crystal & system & functional & remark & result \\
\hline
F-terminated amorphous Al$_{2}$O$_{3}$ (7.2 F nm⁻²) & reaction HfCl4 → HfCl3* + Cl* at a full inhibitor layer of (dimethylamino)trimethylsilane (bound by SiMe3(NMe2) → SiMe3(NMe2)*; 0.9 per nm²), 1.11 nm² cell & HSE06-D3(BJ)//r²SCAN+rVV10 & not checked against measurements; one patch of a glass that a learned potential made; the slab has a lower form & reaction energy from the separated reactants to the adsorbed products -1.48 eV \\
bare W(110) & reaction [C6H5N]H* + SiH3(NSi2H6) → [C6H5N]SiH3* + disilazane at a full inhibitor layer of aniline (bound by aniline → C6H6N* + ½ H2; 2.7 per nm²), 1.48 nm² cell, gas at 10 Pa & transition-state theory on optB88-vdW//r²SCAN+rVV10 & not checked against measurements; from a constrained structure, not a true saddle; with estimated vibrations & log10 k$_{fwd}$ (k$_{fwd}$ in s⁻¹, adsorbed reactant) at 250 °C 1.8 \\
non-crystalline Si$_{3}$N$_{4}$ with 4.3 surface NH$_{2}$ and 4.3 surface NH per square nanometer & reaction [C5H7O2]* + Ru(cymene)(chd) → [C5H7O2]Ru(cymene)* + chd (Ru(cymene)(chd) = (1,3-cyclohexadiene)(p-cymene)ruthenium) at a full inhibitor layer of acetylacetone (enol) (bound by Hacac + NH2* → C5H7O2* + NH3; 3.4 per nm²), 1.16 nm² cell, gas at 10 Pa & transition-state theory on HSE06-D3(BJ)//r²SCAN+rVV10 & not checked against measurements; its edge-sharing tetrahedra may be unusually reactive; no saddle was found; one patch of a glass that a learned potential made; the products lie above the transition state; the slab has a lower form; with estimated vibrations & log10 of the site-normalized net reaction rate in s⁻¹ at 150 °C, with competing channels neglected -26.0; log10 of the site-normalized net reaction rate in s⁻¹ at 250 °C, with competing channels neglected -20.7; log10 of the site-normalized net reaction rate in s⁻¹ at 350 °C, with competing channels neglected -17.1 \\
TiN (100), bare & reaction C4H10N* + H2 → BuNH2 + H* at a full inhibitor layer of butylamine (bound by BuNH2 → C4H10N* + ½ H2; 5.6 per nm²), 1.78 nm² cell, gas at 10 Pa & transition-state theory on rev-vdW-DF2//r²SCAN+rVV10 & r2SCAN+rVV10 missed its lab check on layers' densities and losses; with estimated vibrations & log10 of the site-normalized net reaction rate in s⁻¹ at 150 °C, with competing channels neglected -9.2; log10 of the site-normalized net reaction rate in s⁻¹ at 250 °C, with competing channels neglected -5.9; log10 of the site-normalized net reaction rate in s⁻¹ at 350 °C, with competing channels neglected -3.7; log10 of the site-normalized net reaction rate in s⁻¹ at 450 °C, with competing channels neglected -2.2 \\
amorphous HfO2 with 6.7 OH per nm² & (cyclopentadienyl)trimethoxohafnium adsorbed on a full inhibitor layer of (dimethylamino)trimethylsilane (bound by SiMe3(NMe2) + H* → SiC3H9* + C2H7N; 2.5 per nm²), less one molecule per cell,, 1.19 nm² cell & optB88-vdW//r²SCAN+rVV10 & not checked against measurements; one patch of a glass that a learned potential made & energy of molecular adsorption, with negative values meaning bound -1.65 eV \\
dried a-SiO$_{2}$ with strained, exposed Si sites and 1.4 free OH/nm² & reaction Hf(MeCp)2Me(OMe) → Hf(MeCp)2(OMe)* + Me* (opening one of the surface's Si-O bonds; Hf(MeCp)2Me(OMe) = methoxo(methyl)bis(methylcyclopentadienyl)hafnium), 1.45 nm² cell & ωB97M-V//r²SCAN+rVV10 & r2SCAN+rVV10 missed its lab check on barriers; a higher saddle may lie on the way; one patch of a glass that a learned potential made; the slab has a lower form & E$_{a}$ from the adsorbed state 0.93 eV; TS energy relative to separated reactants -1.47 eV \\
Ru(0001), with a quarter layer of O in hcp hollows (2×2) & reaction MoO2Cl2 → MoO2Cl* + Cl* at a full inhibitor layer of butanethiol (bound by BuSH → C4H9S* + ½ H2; 5.7 per nm²), 1.76 nm² cell, gas at 10 Pa & transition-state theory on rev-vdW-DF2//r²SCAN+rVV10 & not checked against measurements; from a constrained structure, not a true saddle; the inhibitors move aside, over an unknown barrier; the product can fall back, so it assumes a further step that takes 1 s; the top may be a constrained point on the way into the layer; with estimated vibrations & log10 of the site-normalized net reaction rate in s⁻¹ at 250 °C, with competing channels neglected -23.9; log10 of the site-normalized net reaction rate in s⁻¹ at 400 °C, with competing channels neglected -21.5; log10 of the site-normalized net reaction rate in s⁻¹ at 550 °C, with competing channels neglected -20.0 \\
clean copper (100) surface & reaction [C4H9S]* + Hf(NMe2)4 → NMe2* + [C4H9S]Hf(NMe2)3* (Hf(NMe2)4 = tetrakis(dimethylamido)hafnium) at a full inhibitor layer of butanethiol (bound by BuSH → C4H9S* + ½ H2; 5.9 per nm²), 1.01 nm² cell & rev-vdW-DF2//r²SCAN+rVV10 & not checked against measurements; a higher saddle may lie on the way; a surface atom is drawn up, over an unknown barrier; an inhibitor lifts off the surface, over an unknown barrier; from a constrained structure, not a true saddle; includes a rearrangement of the surface; the top may be a constrained point on the way into the layer & TS energy relative to separated reactants 1.88 eV \\
amorphous MoO3 with 4.1 OH per nm² (a model of molybdenum's native oxide), carrying the product of O-H* + Ru(EtCp)(dmpd) → O-Ru(EtCp)* + Hdmpd & reaction Ru(EtCp)* + H2 → RuH(EtCp)* + H* (with that H on an atom that held the fragment), 1.46 nm² cell, gas at 10 Pa & transition-state theory on HSE06-D3(BJ)//r²SCAN+rVV10 & not checked against measurements; from a constrained structure, not a true saddle; one patch of a glass that a learned potential made; the precursor's own reaction is doubtful; with estimated vibrations & Arrhenius activation energy of the reaction from the adsorbed state at 250 °C 0.75 eV; log10 k$_{fwd}$ (k$_{fwd}$ in s⁻¹, adsorbed reactant) at 250 °C 3.6; log10 of the backward rate constant (s⁻¹) at 250 °C 1.8; log10 of forward reaction events per site per second at 250 °C, disregarding the reverse reaction -3.3 \\
clean molybdenum (110) surface & WCl5 adsorbed, 1.12 nm² cell, gas at 10 Pa & transition-state theory on optB88-vdW//r²SCAN+rVV10 & not checked against measurements & lg θ$_{eq}$ for molecular adsorption at 250 °C, with no reactions considered 0.0 \\
disordered RuO2 layer on Ru(0001), with 3.8 OH per nm² (a model of ruthenium's native oxide) & reaction O-H* + Ru(tmm)(CO)3 → O-Ru(CO)3(tmm·H)* (Ru(tmm)(CO)3 = tricarbonyl(trimethylenemethane)ruthenium) at a full inhibitor layer of pyridine (bound by pyridine → pyridine*; 1.9 per nm²), 1.57 nm² cell, gas at 10 Pa & transition-state theory on rev-vdW-DF2//r²SCAN+rVV10 & not checked against measurements; its electronic state is in doubt; one patch of a glass that a learned potential made; the reference layer relaxed to a lower form; with estimated vibrations & log10 k$_{fwd}$ (k$_{fwd}$ in s⁻¹, adsorbed reactant) at 250 °C -1.7 \\